DFT results

Compound	Case	Functional	Remark	Result
CH₃CH₂C* → CH₃CHC* + H* step on the Ni-terminated δ-Ni₂Si(100) slab (axes b < a < c)	-	optB88-vdW//rev-vdW-DF2	not checked against measurements	reaction energy with each species adsorbed separately 0.00 eV
amorphous Ta₂O₅ surface with an OH density of 4.7 nm⁻²	reaction Hacac → acac* + H* (by O-H scission; Hacac = acetylacetone (enol)), cell footprint 1.27 nm², gas pressure set to 10 Pa	transition-state theory on HSE06-D3(BJ)//r2SCAN+rVV10	r2SCAN+rVV10 missed its lab check on sticking probabilities; one patch of a glass that a learned potential made; the product can fall back, so it assumes a further step that takes 1 s; the product is barely a minimum; the slab has a lower form; with estimated vibrations	log10(r_net / s⁻¹) per site at 150 °C, competing reactions neglected -4.1; log10(r_net / s⁻¹) per site at 250 °C, competing reactions neglected -4.9; log10(r_net / s⁻¹) per site at 350 °C, competing reactions neglected -6.6; log10(r_net / s⁻¹) per site at 450 °C, competing reactions neglected -7.7
O vacancy with 2 added H atoms near the amorphous Al₂O₃/amorphous InGa₃Zn₂O₈ interface	0.8 Å from interface 2 on the amorphous InGa₃Zn₂O₈ side	HSE06	one site in one model	net spin magnetic moment in charge state +2 0.00 μ_B
hydrogenated amorphous silicon carbonitride (a-SiCN:H, 39 at.% H, Si₃₆N₂₂C₂₈H₅₄ cell)	one He atom, energetically preferred site in one glass model, centered 2.68 Å from the nearest atom of the unperturbed network, closest approach He–H at 2.68 Å	rev-vdW-DF2 on r2SCAN+rVV10 geometries	not checked against measurements; the glass is a bond-switching model	solution energy (relative to the free gas, negative if bound) -0.05 eV